Ir3PdGeSi3 in Pm was studied in SevenNet-l3i5 (machine-learned potential), where its bulk modulus equals 164 GPa.
TiWC in R3m was studied in PET-MAD-S 1.6 (machine-learned potential), where its bulk modulus equals 230 GPa.
Within MACE-MPA-0 (machine-learned potential), LuInGa2O6 in R3 is found to have a bulk modulus of 176 GPa.
Within PET-OMat-S (machine-learned potential), In2PAs in Pmn2_1 is found to have a bulk modulus of 53 GPa.
Within PET-OMAD-S (machine-learned potential), Bi3AlGa2 in P-3m1 is found to have a bulk modulus of 47 GPa.
Within PET-OMAD-S+D3(BJ) (machine-learned potential), Zn6S2Se3Te in P3m1 is found to have a bulk modulus of 68 GPa.
Within PET-OMAD-S+D3(BJ) (machine-learned potential), tetragonal LaOF is found to have a bulk modulus of 113 GPa.
Mo3WS8 in Pmm2 was studied in PBE+D3(BJ), where its bulk modulus equals 63 GPa.
When ZrO2 (ZrO2 type, 7-coordinated, P21/c) is measured, the bulk modulus is 210 GPa. Within SevenNet-l3i5 (machine-learned potential), ZrO2 in C2/m is found to have a bulk modulus of 155 GPa.
Within DFT (PBEsol), Ti3CaBa2O9 in P-3m1 is found to have a bulk modulus of 183 GPa.
anti-CdI2-type Ag2F was studied in SevenNet-0 (machine-learned potential), where its bulk modulus equals 89 GPa.
Experiment gives In (I4/mmm) a bulk modulus of 39.3 GPa (298 K). In in Fm-3m was studied in DFT-LDA, where its bulk modulus equals 51 GPa.
Within DFT (PBEsol), HgCd2Te3 in I-4m2 is found to have a bulk modulus of 42 GPa.
Within PET-OMat-S (machine-learned potential), BaSrPCl in P4/mmm is found to have a bulk modulus of 35 GPa.
Within MEAM (force field), L10 CoNi in P4/mmm is found to have a bulk modulus of 207 GPa.
PdCo2Si6 in P-3m1 was studied in PET-OMat-S (machine-learned potential), where its bulk modulus equals 140 GPa.